formula; space group; case; functional; remark; result; experimental value
CuAu-ordered InGaP2; -; -; PET-MAD-S 1.6 (machine-learned potential); -; atomic volume 22.9 Å³ per atom; -
Sc4YN5; I4/mmm, tetragonal; -; PET-MAD-S 1.6+D3(BJ) (machine-learned potential); -; "elastic constant C44 157.9 GPa; ν (Hill average) 0.167; aggregate compressional wave velocity VP 9.137 km/s; transverse elastic wave velocity in the polycrystal 5.779 km/s; Debye temperature derived from elastic moduli 829.8 K"; -
Hf2PtS2Se4; P3m1, trigonal; -; PBE0; -; calculated smallest direct gap 2.414 eV; -
PbSnSTe; C2/m, monoclinic; -; PET-MAD-S 1.6 (machine-learned potential); -; formation energy -0.45 eV per atom; -
cubic ReO3; -; +2% uniaxial deformation along [001]; r2SCAN; -; minimum optical phonon frequency ω_min at the Γ point (imaginary modes negative) 281.1 cm⁻¹; -
CuIn2SnO6; P-6m2, hexagonal; (0001) in-plane biaxial strain of -1%; r2SCAN; -; "density of states N(E) averaged over approximately EF ± 0.2 eV 0.092 states/eV per atom; spin polarization near the Fermi level -52.15 %; largest local magnetic moment (spin contribution) 0.735 Bohr magnetons; E_strained − E_unstrained 2.035 meV atom⁻¹; mean in-plane stress (negative in compression) -2.578 GPa"; -
Ge3N4; I-43d; -; PBE; doubtful: it includes the strain energy of another functional's geometry; formation energy 0.10 eV per atom; Ge3N4 (phase not stated): formation enthalpy -65.3 kJ/mol (298 K)
Mg2HgZnO4; P4mm, tetragonal; -; r2SCAN; -; atomic volume 11.2 Å³ per atom; -